Calculated properties

compound, space group, system, method, remark, result
"O adsorbed on clean Nb(110), coverage 4.3 nm⁻²", -, 0.92 nm² surface cell, rev-vdW-DF2//r²SCAN+rVV10, r2SCAN+rVV10 missed its lab check on level shifts, E_vac − EF 4.48 eV; ΔΦ relative to the unmodified surface -0.24 eV
polar orthorhombic (Pca21) ZrO2 with N on 3.12% of the anion sites and Cl on 3.12% of the anion sites, -, "unstressed, Zr32O60N2Cl2 simulation cell, polarization switching of 32 f.u. along the lowest unconstrained path identified", GGA-PBEsol, not checked against measurements, barrier height for polarization switching 44.3 meV per formula unit
monoclinic HfO2, -, "silicon–silicon defect pair (Si_Hf–Si_Hf), charge-state-specific ground-state geometry", DD-r²SCAN, the supercell may bias an open shell's anisotropy; not checked against measurements, "lowest eigenvalue of the elastic dipole tensor in charge state +1, with the Fermi level at the VBM (positive for lattice expansion) -16.4 eV; middle of the three eigenvalues of the elastic dipole P, charge state q = +1, Fermi level pinned at the VBM, P > 0 for expansion -4.4 eV; elastic dipole tensor, max. principal value (q = +1, EF at VBM, > 0 for expansion) 2.9 eV"
rhombohedral LaAlO3, R-3c, "bismuth-for-aluminum substitution, charge +2, atom: Al with 6 O at 1.86 to 1.91 Å, 3.9 Å from the defect", r²SCAN ΔSCF, "such values missed their lab check, which had only other elements", binding-energy shift of the Al 2p photoemission peak from its position in the defect-free material 0.23 eV; initial-state contribution to the Al 2p core-level shift relative to the perfect crystal 0.25 eV; final-state contribution to the Al 2p core-level shift relative to the perfect crystal -0.02 eV
zb-BeO:Mg with Mg on 25% of cation sites, -, "unstressed, disorder represented by a single Be36Mg12O48 quasirandom cell", r²SCAN+rVV10, not checked against measurements, cell length a 3.985 Å
α-cristobalite SiO2(101) with 4.9 single silanols per nm², -, "band of the O-H stretch of hydrogen-bonded OH bonded to Si (one mode per cell) at the reacting site after the step O-H* + Hf(MeCp)2Me(OMe) → O-Hf(MeCp)2Me* + MeOH, 1.6 nm² cell", GGA-PBEsol, not checked against measurements; the product may have lower forms, "integrated IR absorption intensity per cell, polarised along the surface normal 260 km/mol"
"Al-doped MgZnO2 (Pmc2₁), 12.5% Al_Mg, 2.6×10²¹ cm⁻³", -, "ordered-alloy model without spin-orbit coupling, periodic arrangement of neutral dopant atoms, undoped bulk r2SCAN cell dimensions", TASK on r²SCAN geometries, the same calculation in HSE06 missed its lab check, Fermi level relative to the valence band maximum 5.071 eV; blue shift of the absorption edge 1.319 eV; electron optical mass 0.596 m_e; unscreened plasma energy ħω_p 2.48 eV
"C dangling bond (backed by three Si, a C adatom on the hollow site) with added H near the interface of SiO2 on the polar faces of 4H-SiC (model 3)", -, "depth 0.4 Å in a-SiO2 from interface 1, on Si-face 4H-SiC (0001)", r²SCAN, one site in one model; a lower structure may be missing; the same calculation in HSE06 missed its lab check, "reaction energy ΔE for passivation with H2 molecules as the atom reservoir (ΔE < 0 if exothermic, EF at midgap in 4H-SiC) -2.33 eV"
reaction NiCp(NO)* → Ni(Cp)* + NO* on Ni-terminated δ-Ni2Si(100) (axes b < a < c) precovered with 5.7 CH3 per nm², -, surface cell area 1.05 nm², harmonic transition-state theory on rev-vdW-DF2, "this method missed its lab check on clean surfaces' barriers; the layer rearranges into a higher form than its reference, and a lower one may exist; DFT didn't follow the whole path; may be too fast, as any rise to the separated fragments isn't counted", log10 kf(200 °C) in s⁻¹ 4.8; log10 kf(300 °C) in s⁻¹ 6.3; log10 kf(400 °C) in s⁻¹ 7.4; decadic logarithm of the reactive sticking coefficient at 300 °C in the absence of blocking by the layer 0.0
reaction CuI* + Al* → AlI* + Cu* on Al/Cu-terminated η2-CuAl(001) (axes b < c < a), -, -, harmonic transition-state theory on rev-vdW-DF2, this method missed its lab check on barriers, "log10(kf/s⁻¹) at 200 °C, per site at unit coverages 6.0; log10(kf/s⁻¹) at 300 °C, per site at unit coverages 7.1; log10(kf/s⁻¹) at 400 °C, per site at unit coverages 7.9; log10 of the site-normalized backward rate constant in s⁻¹ at unit coverages, 300 °C 10.8"
bare Ru(0001), -, "band of the up-and-down vibration of H bonded to three Ru (mixed with the in-plane vibration of H bonded to three Ru; one mode per cell) at the reacting site before the step SiH3* → SiH2* + H* (earlier: SiH4 dissociates at its bond to H), 1.0 nm² cell", r²SCAN+rVV10, "other bonds also changed, which the equation doesn't show", participation of the named motion in the band 76 %
"bare cubic TaN(100), distorted", -, "surface Ta atom (bonded to 5 N, and to C of the adsorbate; 0.5 Å below the adsorbate-free surface's top heavy atom; one of 2 alike) beside intact adsorbed pyrrole, coverage 0.65 per nm²", r²SCAN ΔSCF on r²SCAN+rVV10 geometries, "its lab check passed, but had no case like this; the thin slab distorts; the surface is metastable, as it has a lower form; the slab is probably too thin, so it may be 0.4 eV off; its calibration, in a metal, may not carry over", "EB(Ta 4f7/2) (EF = 0, calibrated to one experimental line) 23.75 eV"
zircon-type HfSiO4, -, "bismuth at the hafnium position (Bi_Hf), charge -1, atom: O with 1 Si at 1.60 Å, 1 Hf at 2.15 Å and 1 Bi at 2.28 Å, 2.3 Å from the defect", r²SCAN, -, ground-state Bader charge of O -1.48 e; O Bader charge variation ΔQ with respect to the perfect lattice 0.00 e
gas-phase dissociative electron attachment e⁻ + NbF4(OiPr) → NbF3(OiPr)⁻ + F, -, -, r²SCAN-D4//ωB97X-D3(BJ), not checked against measurements, minimum energy thermochemically required for the reaction at 0 K 4.64 eV
wurtzite GaN, P6_3mc, "vacancy–zinc defect pair (V_Ga–Zn_Ga), μ_tot(q = +1) = 1 μB, μ_tot(q = 0) = 0 μB", r²SCAN, the same atoms are lower as another defect; such energies were too low in their lab check, "photon energy of vertical emission on electron capture at charge +1, if radiative 1.23 eV; Franck-Condon photoionization energy for electron release from charge 0 2.11 eV; photon energy of vertical emission on hole capture at charge 0, if radiative 0.25 eV; vertical photoionization energy for hole emission from charge state +1 1.13 eV"
a single Cr adatom on Ta(110), -, -, r²SCAN+rVV10, this method missed its lab check on metal adatoms, adatom binding energy relative to the free atom (negative = bound) -3.295 eV